Computed values

Formula; Space group; System; Theory; Remark; Result
MFM capacitor at 0 V (ferroelectric: Pca21 HfO2 (001), both electrodes: Co-terminated CoSi2 (001)); -; 8 cation planes thick, fluorite-type CoSi2 strained to fit the film, abrupt single-domain model, polarization counted from cubic fluorite, polarized from bottom to top, with one O moved from the film's outermost layer into the electrode at the top interface, one per 52 Å², neutral cell; r2SCAN+rVV10; "this method missed its lab check; the electrode is strained by up to 5.6%"; film-to-electrode O transfer energy ΔE 3.48 eV
amorphous GaZnO_x (Ga/Zn = 1/5); -; "10 non-hydroxyl O atoms (those within 4 Å of the defect) at interstitial H (charge -1; as a hydroxyl; nearest metals Ga at 2.3 Å, Zn at 2.6 Å, Zn at 2.7 Å, Ga at 2.7 Å and Ga at 3.4 Å)"; r²SCAN; "not checked against measurements; a learned potential made the glass; metals trap two of the electrons, and in HSE06 such forms are almost never as stable as charge +1; without the cell's charged background, about 0.2 eV higher per unit of positive charge"; average defect-induced change in the initial-state O 1s binding energy of the same atoms -0.10 eV
clean (11-20) surface of the 4H polytype of SiC; -; "C atom (bonded to 3 H and N; the lower in binding energy of 2 such) of intact adsorbed SiMe3(NMe2), areal coverage of 0.93 per square nanometer"; PBEsol ΔSCF on r2SCAN+rVV10 geometries; "its lab check passed, but had no case like this; at best metastable, as a reacted form is lower"; "C 1s binding energy (referenced to the vacuum level of the adsorbate-free surface, calibrated to one measured line) 290.79 eV; ΔEB(C 1s) relative to the substrate line 2.69 eV"
monoclinic HfO2(010) between Mo(110) electrodes with 5.6 more O per nm²; -; "Mo atom (bonded to 1 H at 1.85 Å and 10 Mo at 2.60 to 3.18 Å; bonded to the added H; in the electrode's outer plane) at H on O's site (1.8 Å into the monoclinic HfO2(010) from the electrode's outer plane) in a stack"; LAK ΔSCF on r2SCAN geometries; "atoms' shifts narrowly missed their lab check; one small model of the interface"; Mo 3d binding energy shift with respect to the same atom without the defect -0.24 eV
cubic BAs; F-43m; In on B's site, neutral; r2SCAN + T-matrix; not checked against measurements; lowest phonon resonance frequency (sharp or broad resonance) in the scattering phase shifts 2.9 THz
ordered In0.75Al0.25As; No. 215; vanadium dopant on an indium site, alloy with ordered site occupancies; r2SCAN+rVV10; -; "r_min(V–As), charge state q = +1 2.44 Å; magnitude of the V displacement from its lattice site for defect charge +1 0.01 Å; r_min(V–As), charge state q = 0 2.48 Å; magnitude of the V displacement from its lattice site for defect charge 0 0.01 Å"
monoclinic ZrO2; No. 14; defect pair of a chlorine dopant on an oxygen site and a scandium dopant on a zirconium site, charge +1, spin 1/2, on the O site with 3 Zr at a mean 2.09 Å, about C1 symmetry, nucleus: Sc with 6 O at 2.01 to 2.30 Å and 1 Cl at 2.41 Å, part of the defect, 2.3 Å from the atom with the most spin; PBEsol on HSE06 geometries; "not checked against measurements; this charge is never the stable one; the sign means little, as η is near 1"; scandium-45 quadrupole coupling constant (QCC) 17.2 MHz
amorphous InGaO_x (In/Ga = 3/1); -; "O atom (bonded to 4 In; 1.82 Å from the defect) at interstitial H (charge -1; as a hydroxyl; nearest metals In at 2.6 Å, In at 2.6 Å, In at 2.7 Å, In at 2.7 Å and In at 3.1 Å)"; HSE06 on r2SCAN geometries; "such values missed their lab check; a learned potential made the glass; metals trap two of the electrons, and in HSE06 such forms are almost never as stable as charge +1; includes a lasting rearrangement of the glass"; ¹⁷O quadrupolar coupling constant C_Q -2.84 MHz
Mo3Si; No. 223; vacancy-mediated antimony diffusion, substitutional on the Mo site, paired with V_Mo; RPBE on r2SCAN geometries; not checked against measurements; Eb(solute–vacancy), with Eb > 0 for attraction 1.51 eV
CH3OH* → CH3* + OH* on the Ir(211) surface with 1.6 (EtCp) nm⁻² preadsorbed; -; 1.82 nm² of surface per periodic cell; rev-vdW-DF2; this method missed its lab check on clean surfaces' barriers; "activation energy from the adsorbed reactant 1.39 eV; ETS − E(separately adsorbed products) 2.54 eV; ETS relative to the gas-phase reactant 0.62 eV"
N-on-O substitutional defect near the amorphous SiO2/amorphous InGaZnO4 heterointerface; -; 3.0 Å from interface 1 in a-InGaZnO4, coordinated by 1 Ga, 1 In and 2 Zn; HSE; "one site in one model; one charge is only metastable; the glass itself may hold the carrier; includes a wider rearrangement of the stack; not converged with the cell's size; an unsure charge correction; this method missed its lab check"; "+5/+4 trap level above the valence band edge of amorphous InGaZnO4 3.23 eV; (+5/+4) charge transition level below the CBM of amorphous InGaZnO4 -0.61 eV; +5/+4 trap level above the valence band edge of amorphous SiO2 3.60 eV; (+5/+4) charge transition level below the CBM of amorphous SiO2 3.87 eV"
the aqueous oxidation of the Si-Ge bond of SiH(OH)2-GeH3 (a cluster model of SiGe) by H2O2 with F⁻; -; 3 further explicit waters, etchant at 1 mol/L, its parts already together, multistep oxidation; ωB97M-V/SMD//B3LYP-D4; this method missed its lab check; E_elec(PC) rel. to isolated reactants -530.6 kJ mol⁻¹
CH3CH2I(a) → CH3CHI(a) + H(a) on the Mo(110) surface with a preadsorbed bromine density of 5.3 atoms/nm²; -; 1.12 nm² of surface per periodic cell; harmonic transition-state theory on optB88-vdW//rev-vdW-DF2; "the same calculation in rev-vdW-DF2 missed its lab check on clean surfaces' barriers; the layer rearranges into a higher form than its reference, and a lower one may exist; the path may rise further; any barrier to entering the layer is left out; only an estimate, as no saddle converged; further bonds break past the saddle"; log10 γ (reaction probability per gas-phase collision with the surface, no blocking by the layer, 300 °C) -13.3
gaseous B(SiCl3)Cl2; -; name: dichloro(trichlorosilyl)borane; G0W0@ωB97X-D3(BJ)//ωB97X-D3(BJ); -; "negative of the energy of occupied level 7 relative to vacuum, counted from the highest, degenerate levels grouped 15.1 eV; negative of the energy of occupied level 8 relative to vacuum, counted from the highest, degenerate levels grouped 15.5 eV; negative of the energy of occupied level 9 relative to vacuum, counted from the highest, degenerate levels grouped 17.2 eV; negative of the energy of occupied level 10 relative to vacuum, counted from the highest, degenerate levels grouped 18.6 eV"
Ge(110) surface with each top-layer Ge bonded to one H, after 1.5 O/nm² are adsorbed; -; reaction H2O(g) → O(surface) + H2(g), simulation cell with a 1.36 nm² cross-section parallel to the surface; r2SCAN+rVV10; this method missed its lab check on metals; mean energy of reaction for building up this coverage from zero -0.16 eV
AlAs (space group F-43m) doped with Be to 1.4×10²¹ cm⁻³ (6.25% substitution of Al); -; non-SOC calculation, ordered array of neutral impurities, host at its undoped r2SCAN lattice constants; r²SCAN; not checked against measurements; hole–dopant scattering potential (rms matrix element × cell volume) for states 0.78 Å⁻¹ apart and 0.18 eV from the band edge 36 eV Å³